With LDA on r²SCAN+rVV10 geometries, we obtain for a free-standing (110) film of 5 cation layers cut from tetragonal (P42/nmc) HfO2 (indexed on a 3.6 × 3.6 × 5.2 Å cell, bare, held to its symmetry) (remark: not checked against measurements; keeps its phase only while its symmetry is held) a surface energy per unit area (mean of both faces) of 2.33 J/m², a relative energy with the bulk monoclinic (P21/c) phase set to zero of 871.5 meV per cation and an abs(E$_{vac}$(top face) − E$_{vac}$(bottom face)) of 0.00 eV.
With r²SCAN+rVV10, we obtain for a free-standing (111) slab of monoclinic (P21/c) ZrO$_{2}$ with 5 cation layers (bare) (remark: not checked against measurements) a surface energy per unit area (mean of both faces) of 1.56 J/m², a relative energy with the bulk monoclinic (P21/c) phase set to zero of 482.4 meV per cation and an abs(E$_{vac}$(top face) − E$_{vac}$(bottom face)) of 0.00 eV.